At the HSEsol level, the (11$\bar{2}$0) face of intermetallic Co$_4$Pd in R$\bar{3}$m (slab thickness = 5.1 Å) shows a work function of 4.48 eV.
At the r2SCAN meta-GGA level, CoPS (cobalt phosphosulphide) in P2$_1$/c shows a hole mass (harmonic mean over directions) of 0.343 m_e.
At the WC level, the (110) face of intermetallic TiNi$_4$ in I4/m (slab thickness = 7.9 Å) shows a density of states within about 0.2 eV of the Fermi level of 1.042 states/eV per atom.
According to GGA-PBEsol, platinum-site gallium in A15 PtMo$_3$ in Pm$\bar{3}$n (1 out of 8) has a density of states within about 0.4 eV of the Fermi level of 0.924 states/eV per atom.
At the GGA-PBEsol level, the (100) face of intermetallic Mg$_6$CuZn in I4/mmm (slab thickness = 8.8 Å) shows a surface energy of 0.85 J/m2.
According to r2SCAN meta-GGA, a (100) film of Mg2ScSn3 (about 9 Å thick ({110} on the underlying tetragonal axes), with Zn for the outermost Mg) has a work function of 4.15 eV.
At the r2SCAN+rVV10 level, the (11$\bar{2}$0) face of intermetallic Rh$_2$NiAl$_4$ in R$\bar{3}$m (slab thickness = 10.3 Å) shows a density of states within about 0.2 eV of the Fermi level of 0.416 states/eV per atom.
At the r2SCAN+rVV10 level, a neutral F interstitial in HPbOI in C2/m (32-atom cell, from the pure elements) (remark: doubtful: the cell, or its vacuum, may be too small for this result) shows a defect formation energy of -1.19 eV.
According to PET-OMat-S (machine-learned potential), IrCo4Al5 in P4/mmm has a volume of 12.1 Å³/atom.
At the HSE06 hybrid DFT level, a neutral oxygen interstitial in GeSi$_5$ in P$\bar{6}$m2 (48-atom supercell) shows a theoretical widest gap near the Fermi level of 0.848 eV and a theoretical gap between filled and empty levels of 0.848 eV.
According to HSE06 hybrid DFT, Sr substituting for Ba in Ba2PbB6O12 in R-3 (1 in 4) (remark: doubtful: it includes the strain energy of another functional's geometry) has a substitution energy of 0.18 eV.
According to r2SCAN meta-GGA, iridium-site tantalum in intermetallic IrAl$_3$ in P6$_3$/mmc (doped with 12.5% tantalum) has a lattice constant a of 4.285 Å, a lattice constant c of 7.864 Å, a mean distance from the doped site to its 11 nearest neighbours of 2.674 Å and a change in volume per atom of 2.239 %.
According to GGA-PBEsol, palladium-site molybdenum (site 3 of 3) in vysotskite (palladium monosulfide) (1 out of 16) (remark: doubtful: the moment doesn't fit the electron count, so bands are partly filled on this k-mesh) has a theoretical gap between filled and empty levels of 0.000 eV.
At the GGA-PBEsol level, intermetallic Pt$_4$AuCu in P4/mmm shows an elastic constant C33 of 276.6 GPa, an elastic constant C44 of 72.79 GPa, a Poisson's ratio (Hill average) of 0.390, a longitudinal speed of sound in a polycrystal of 4.060 km/s, a transverse speed of sound in a polycrystal of 1.725 km/s and an elastic Debye temperature of 236.8 K.
According to HSE06 hybrid DFT, niobium molybdenum nitride (NbMo$_3$N$_4$) in P3m1 has a density of states within about 0.4 eV of the Fermi level of 0.277 states/eV per atom.
According to HSE06 hybrid DFT, the (11$\bar{2}$0) face of intermetallic BaNi$_3$ in P6$_3$/mmc (slab thickness = 10.2 Å) has a density of states within about 0.2 eV of the Fermi level of 0.438 states/eV per atom.
At the HSE06 hybrid DFT level, the (311) surface of NbMo in Fd-3m (7.7 Å film) shows a work function of 3.87 eV.
At the r2SCAN meta-GGA level, the (001) face of ordered PbS$_{0.75}$Se$_{0.25}$ in Pmmn (slab thickness = 16.8 Å) shows an ionization energy of 4.77 eV.
At the GGA-PBEsol level, NiCu3Al2 in P3m1 shows an elastic constant C33 of 249.9 GPa, an elastic constant C44 of 45.01 GPa and a Poisson's ratio (Hill average) of 0.363.
According to HSEsol, an atomically thin sheet of NbTlOBr$_4$ in C2 (2-layer-thick film) has a mean electron mass of 0.57 m_e.
At the r2SCAN+rVV10 level, the (11$\bar{2}$0) face of intermetallic Rh$_4$Co in R$\bar{3}$m (slab thickness = 5.3 Å) shows a work function of 4.61 eV.
At the HSE06 hybrid DFT level, aluminum-site lead in intermetallic Nb$_3$Mo$_3$PtAl in R3 (1 out of 4) shows a density of states within about 0.4 eV of the Fermi level of 0.740 states/eV per atom.
At the DFT-LDA level, a neutral germanium vacancy in ordered Sn$_{0.25}$Ge$_{0.125}$Si$_{0.625}$ in Cmm2 (32-site supercell, all Δμ = 0 relative to the elemental phases) (remark: doubtful: it includes the strain energy of another functional's geometry) shows a defect formation energy of 2.64 eV.
At the GGA-PBEsol level, gold-site platinum in intermetallic HfAu$_2$Al in Fm$\bar{3}$m (1 out of 16) (remark: doubtful) shows a density of states within about 0.4 eV of the Fermi level of 0.276 states/eV per atom.